{"formula": "vacant O site near the junction of GeO2 with the (110) surface of Ge", "case": "2-coordinated site (all Ge) in amorphous GeO2, 0.6 Å away from interface 1", "xc": "HSE06", "remark": "one site in one model", "net spin moment (charge state +1) [μB]": 1, "shortest distance across the vacancy, Ge-Ge (charge state +1) [Å]": 4.17, "largest Hirshfeld spin of one atom, on Ge (charge state +1) [μB]": 0.50}
{"formula": "an N dangling bond (backed by two Si) with added F near the interface of Si3N4 on the polar faces of Al0.25Ga0.75N", "case": "1.8 Å into the amorphous Si3N4 from interface 2, the N face, (000-1), of Al0.25Ga0.75N against Si3N4", "xc": "HSE06", "remark": "one site in one model", "net spin moment (charge state +1) [μB]": 1, "length of the F atom's shortest bond, to N (charge state +1) [Å]": 1.447, "intrinsic atomic orbital (IAO) charge of the F atom (charge state +1) [e]": -0.23, "largest Hirshfeld spin of one atom, on N (charge state +1) [μB]": 0.76}
{"formula": "one hydrogen atom on suspended monolayer 1H-WSe2 with a single top-side selenium vacancy", "case": "TS geometry for crossing the membrane", "xc": "rev-vdW-DF2 on r2SCAN+rVV10 geometries", "remark": "the highest hop lies on one face, not in the crossing", "net spin moment [μB]": 1}
{"formula": "an O vacancy near the interface of SiO2 on the polar faces of Al0.25Ga0.75N", "case": "5.8 Å into the amorphous SiO2 from interface 2, the N face, (000-1), of Al0.25Ga0.75N against SiO2, at a site bonded to 2 Si", "xc": "HSE06", "remark": "one site in one model", "net spin moment (charge state +1) [μB]": 1, "shortest distance across the vacancy, Si-Si (charge state +1) [Å]": 3.41, "largest Hirshfeld spin of one atom, on Si (charge state +1) [μB]": 0.58}
{"formula": "Si interstitial defect near the interface between SiO2 and the underlying Si3N4", "case": "site 2.4 Å deep on the a-Si3N4 side of interface 1, coordination 2 N + 1 O + 1 Si for q = +2, 2 N + 1 Si for q = -2", "xc": "HSE06", "remark": "one site in one model; the defect moves or rebonds away from this site; its depth differs with its charge", "net spin moment (charge state -2) [μB]": 0.00, "length of the Si atom's shortest bond, to N (charge state -2) [Å]": 1.823, "intrinsic atomic orbital (IAO) charge of the Si atom (charge state -2) [e]": 0.34}
{"formula": "W on Ga's site with added H near the interface of amorphous Al2O3 on β-Ga2O3(-201)", "case": "0.3 Å deep, β-Ga2O3 side of interface 1", "xc": "HSE06", "remark": "one site in one model; the passivant doesn't stay bonded at the defect", "net spin moment (charge state +3) [μB]": 1, "largest Hirshfeld spin of one atom, on W (charge state +3) [μB]": 0.72}
{"formula": "H-decorated O vacancy near the Al2O3 interface on the Ga-terminated GaAs(001) surface", "case": "0.1 Å into the amorphous Al2O3 from interface 1, the upper cation-terminated (001) face of GaAs against Al2O3", "xc": "HSE06", "remark": "one site in one model", "net spin moment (charge state +1) [μB]": 0.00, "length of the H atom's shortest bond, to Al (charge state +1) [Å]": 1.689, "intrinsic atomic orbital (IAO) charge of the H atom (charge state +1) [e]": -0.20}
{"formula": "P_Si at a Si dangling bond with two Si and one O back-bonds near the Si(001)/HfSiO4 interface", "case": "0.6 Å deep in Si, interface 2, bottom Si(001)/HfSiO4 interface", "xc": "HSE06", "remark": "one site in one model", "net spin moment (charge state 0) [μB]": 0.00, "length of the P atom's shortest bond, to O (charge state 0) [Å]": 1.646, "intrinsic atomic orbital (IAO) charge of the P atom (charge state 0) [e]": 0.34}
{"formula": "nitrogen vacancy near the Al2SiO5/GaN(0001) interface", "case": "0.8 Å into the GaN from interface 2 (N-face (000-1) GaN against Al2SiO5), site bonded to 3 Ga + 1 Si", "xc": "HSE06", "remark": "one site in one model", "net spin moment (charge state +1) [μB]": 0.00, "shortest distance across the vacancy, Ga-Ga (charge state +1) [Å]": 2.91}
{"formula": "O vacancy in the interfacial region of orthorhombic HfO2(100) on amorphous SiO2", "case": "o-HfO2, d = 5.7 Å from interface 2, 3 Hf neighbours", "xc": "HSE06", "remark": "one site in one model", "net spin moment (charge state +1) [μB]": 1, "shortest distance across the vacancy, Hf-Hf (charge state +1) [Å]": 3.62, "largest Hirshfeld spin of one atom, on Hf (charge state +1) [μB]": 0.28}
{"formula": "oxygen vacancy with 2 incorporated hydrogen atoms near the interface of amorphous La2O3 on amorphous SiO2", "case": "1.8 angstroms inside the La2O3 (amorphous) from interface 1", "xc": "HSE06", "remark": "one site in one model; the passivant doesn't stay bonded at the defect; its depth differs with its charge", "net spin moment (charge state +3) [μB]": 1, "largest Hirshfeld spin of one atom, on La (charge state +3) [μB]": 0.27}
{"formula": "a Si vacancy with 2 N in place of 2 C beside it near the interface of SiO2 on the polar faces of 4H-SiC", "case": "3.2 Å into the 4H-SiC from interface 1, the Si face, (0001), of 4H-SiC against SiO2", "xc": "HSE06", "remark": "one site in one model; a broken-symmetry spin state", "net spin moment (charge state 0) [μB]": 0.00, "largest Hirshfeld spin of one atom, on C (charge state 0) [μB]": -0.63}
{"formula": "substitutional defect In_Si in an unsupported WSi2N4 sheet one monolayer thick", "xc": "HSE06", "remark": "a carrier spreads over the cell; such sites, shapes and spins missed their lab check", "net spin moment (charge 0) [μB]": 1, "distance from the In atom to its nearest neighbour, N (charge 0) [Å]": 2.02, "Bader charge of the In atom (charge 0) [e]": 1.68}
{"formula": "indium substituting for aluminum near the interface of amorphous Al2O3 on amorphous In3GaZn2O8", "case": "5-coordinated site (all O) in amorphous Al2O3, 5.3 Å away from interface 1", "xc": "HSE06", "remark": "one site in one model", "net spin moment (charge state 0) [μB]": 0.00, "length of the In atom's shortest bond, to O (charge state 0) [Å]": 1.944, "intrinsic atomic orbital (IAO) charge of the In atom (charge state 0) [e]": 1.33}
{"formula": "an O vacancy with added 2 H near the interface of amorphous HfO2 on monolayer MoS2", "case": "1.1 Å into the amorphous HfO2 from interface 1", "xc": "HSE06+D3(BJ)", "remark": "one site in one model; the passivant doesn't stay bonded at the defect; the defect moves or rebonds away from this site", "net spin moment (charge state +4) [μB]": 0.00}
{"formula": "a Si vacancy with added 3 H near the interface of pseudomorphic Si0.75Ge0.25 on Si(001)", "case": "3.4 Å into the Si from interface 1", "xc": "HSE06", "remark": "one site in one model", "net spin moment (charge state -1) [μB]": 0.00}
{"formula": "As on Si's site with added H near the interface of HfO2/SiO2 on Si0.75Ge0.25(001) strained to Si", "case": "3.1 Å into the Si0.75Ge0.25 from interface 1, the upper (001) face of Si0.75Ge0.25 against SiO2", "xc": "HSE06", "remark": "one site in one model", "net spin moment (charge state +1) [μB]": 1, "largest Hirshfeld spin of one atom, on As (charge state +1) [μB]": 0.40}
{"formula": "Ga vacancy near the interface of coherently strained Al0.5Ga0.5N on GaN(0001)", "case": "4.2 Å deep in GaN from interface 2, the N-polar (000-1) face of GaN in contact with Al0.5Ga0.5N, 4-fold N coordinated", "xc": "HSE06", "remark": "one site in one model", "net spin moment (charge state -1) [μB]": 2, "shortest distance across the vacancy, N-N (charge state -1) [Å]": 3.42, "largest Hirshfeld spin of one atom, on N (charge state -1) [μB]": 0.74}
{"formula": "one C atom on free-standing monolayer h-BN with a Stone-Wales defect", "case": "the relaxed defect's two sides differ, and one is called the upper, at the transition state for passing through", "xc": "HSE06-D3(BJ) on r2SCAN+rVV10 geometries", "remark": "bonds of the sheet break open; the atom heals the defect", "net spin moment [μB]": 2, "size of the largest atomic moment that opposes the main one (in its PAW sphere) [μB]": 0.39, "size of the largest atomic moment (in its PAW sphere) [μB]": 0.79, "calculated gap between the filled and empty levels at Γ (in a periodic sheet of 72 atoms) [eV]": 1.80}
{"formula": "N on O's site near the interface of amorphous Al2O3 on amorphous InGa3Zn2O8", "case": "1.8 Å into the amorphous Al2O3 from interface 1, at a site bonded to 2 Al + 1 Ga", "xc": "HSE06", "remark": "one site in one model", "net spin moment (charge state +3) [μB]": 0.00, "length of the N atom's shortest bond, to O (charge state +3) [Å]": 1.206, "intrinsic atomic orbital (IAO) charge of the N atom (charge state +3) [e]": -0.08}
{"formula": "Ga vacancy near the Al2O3/In0.5Ga0.5As(001) (As-terminated) interface", "case": "in In0.5Ga0.5As, 2.4 Å off interface 2, lower face (001) of In0.5Ga0.5As terminated by As against Al2O3, bonded to 4 As", "xc": "HSE06", "remark": "one site in one model", "net spin moment (charge state -3) [μB]": 0.00, "shortest distance across the vacancy, As-As (charge state -3) [Å]": 3.55}
{"formula": "interstitial oxygen near the interface between amorphous HfO2 and the underlying amorphous In3GaZn2O8", "case": "a-HfO2, 1.0 Å from interface 1, neighbours 2 Hf + 1 O + 1 Zn at q = +2, 1 Hf + 1 In + 1 Zn at q = -2", "xc": "HSE06", "remark": "one site in one model", "net spin moment (charge state 0) [μB]": 0.00, "length of the O atom's shortest bond, to O (charge state 0) [Å]": 1.448, "intrinsic atomic orbital (IAO) charge of the O atom (charge state 0) [e]": -0.55}
{"formula": "V_O–N complex near the a-ZrO2/a-Al2O3 interface", "case": "0.1 angstroms inside the Al2O3 (amorphous) from interface 1", "xc": "HSE06", "remark": "one site in one model; the defect moves or rebonds away from this site; its depth differs with its charge", "net spin moment (charge state +4) [μB]": 1, "length of the N atom's shortest bond, to O (charge state +4) [Å]": 1.273, "intrinsic atomic orbital (IAO) charge of the N atom (charge state +4) [e]": 0.13, "largest Hirshfeld spin of one atom, on N (charge state +4) [μB]": 0.53}
{"formula": "Sn on Ga's site with added H near the interface of amorphous Al2O3 on amorphous InGaZnO4", "case": "2.5 Å into the amorphous InGaZnO4 from interface 2", "xc": "HSE06", "remark": "one site in one model", "net spin moment (charge state +2) [μB]": 0.00}
{"formula": "O vacancy next to 2 substitutional N on 2 neighboring O sites, near the interface of amorphous HfO2 on amorphous In2O3", "case": "1.3 angstroms inside the In2O3 (amorphous) from interface 1", "xc": "HSE06", "remark": "one site in one model; the defect moves or rebonds away from this site", "net spin moment (charge state +5) [μB]": 1, "largest Hirshfeld spin of one atom, on N (charge state +5) [μB]": 0.52}
{"formula": "single silicon vacancy near the boundary between SiO2 and (110) Si0.75Ge0.25 epitaxially strained to Si", "case": "depth in Si0.75Ge0.25 = 2.6 Å relative to interface 2, first-shell neighbours 2×Ge, 2×Si", "xc": "HSE06", "remark": "one site in one model", "net spin moment (charge state -1) [μB]": 1, "shortest distance across the vacancy, Si-Si (charge state -1) [Å]": 2.67, "largest Hirshfeld spin of one atom, on Ge (charge state -1) [μB]": 0.37}
{"formula": "interstitial H atom near the interface of an Al2O3 layer on Ge(001)", "case": "0.9 Å into the amorphous Al2O3 from interface 1, the upper (001) face of Ge against Al2O3, bonded to 1 O at charge +1, bonded to 1 O at charge -1", "xc": "HSE06", "remark": "one site in one model; the H stays a proton, with its electrons on the stack's own atoms", "net spin moment (charge state 0) [μB]": 1, "length of the H atom's shortest bond, to O (charge state 0) [Å]": 1.046, "intrinsic atomic orbital (IAO) charge of the H atom (charge state 0) [e]": 0.38, "largest Hirshfeld spin of one atom, on Ge (charge state 0) [μB]": 0.44}
{"formula": "single Si vacancy in the near-interface region of Si2N2O on (001)-oriented Si", "case": "depth 5.0 Å in Si (interface 2), site coordinated by 4 Si", "xc": "HSE06", "remark": "one site in one model; its rebonding leaves an atom further out short of a bond", "net spin moment (charge state +1) [μB]": 1, "shortest distance across the vacancy, Si-Si (charge state +1) [Å]": 2.38, "largest Hirshfeld spin of one atom, on Si (charge state +1) [μB]": 0.43}
{"formula": "N vacancy with added H near the SiO2/GaN(1-100) interface", "case": "0.5 Å deep in GaN, measured from interface 1", "xc": "HSE06", "remark": "one site in one model; its depth differs with its charge", "net spin moment (charge state +2) [μB]": 0.00, "length of the H atom's shortest bond, to Si (charge state +2) [Å]": 1.441, "intrinsic atomic orbital (IAO) charge of the H atom (charge state +2) [e]": -0.21}
{"formula": "an O vacancy near the interface of Al2O3 on In-terminated InP(001)", "case": "0.1 Å into the amorphous Al2O3 from interface 1, the upper cation-terminated (001) face of InP against Al2O3, at a site bonded to 1 Al + 2 In", "xc": "HSE06", "remark": "one site in one model; a charge may be bound only by the small cell", "net spin moment (charge state -1) [μB]": 1, "shortest distance across the vacancy, Al-In (charge state -1) [Å]": 2.71, "largest Hirshfeld spin of one atom, on In (charge state -1) [μB]": 0.39}
{"formula": "free-standing 1T-PtS2 monolayer with Si at the S site", "xc": "HSE06", "remark": "the same atoms are lower as another defect; such sites, shapes and spins missed their lab check", "net spin moment (charge +1) [μB]": 1, "distance from the Si atom to its nearest neighbour, Pt (charge +1) [Å]": 2.23, "Bader charge of the Si atom (charge +1) [e]": 1.89, "net spin moment (charge 0) [μB]": 0.0, "distance from the Si atom to its nearest neighbour, Pt (charge 0) [Å]": 2.26, "Bader charge of the Si atom (charge 0) [e]": 1.95}
{"formula": "interstitial F near the interface of amorphous HfO2 on amorphous InGaZn4O7", "case": "1.9 Å into the amorphous InGaZn4O7 from interface 1, bonded to 2 Zn at charge -1", "xc": "HSE06", "remark": "one site in one model; the defect moves or rebonds away from this site", "net spin moment (charge state -1) [μB]": 0.00, "length of the F atom's shortest bond, to Zn (charge state -1) [Å]": 2.002, "intrinsic atomic orbital (IAO) charge of the F atom (charge state -1) [e]": -0.76}